Simulation summary

formula & system & method & remark & surface reaction barrier starting from the adsorbed state [eV] & transition-state energy relative to the separated reactants [eV] \\
\hline
amorphous HfO2 with 6.7 OH per nm² & reaction O-H* + Si2H6 → O-SiH2(SiH3)* + H2, 1.19 nm² cell & HSE06-D3(BJ)//r2SCAN+rVV10 & r2SCAN+rVV10 missed its lab check on barriers; one patch of a glass that a learned potential made & 0.82 & 0.03 \\
bare TiN(100) surface & reaction CHO2* + H2 → HCOOH + H* at a full inhibitor layer of HCOOH (bound by HCOOH → CHO2* + ½ H2; 5.6 per nm²), supercell area of 1.78 nm² & rev-vdW-DF2//r2SCAN+rVV10 & r2SCAN+rVV10 missed its lab check on layers' densities and losses; a higher saddle may lie on the way & 1.98 & 1.90 \\
OCH$_3$-covered SiO$_2$(101) in the α-cristobalite phase with an areal density of 4.9 OCH$_3$/nm² & reaction Ru(tmm)(CO)3 → Ru(tmm)(CO)2* + CO (Ru(tmm)(CO)3 = tricarbonyl(trimethylenemethane)ruthenium), supercell area of 1.63 nm² & optB88-vdW//r2SCAN+rVV10 & r2SCAN+rVV10 missed its lab check on barriers & 1.75 & 1.09 \\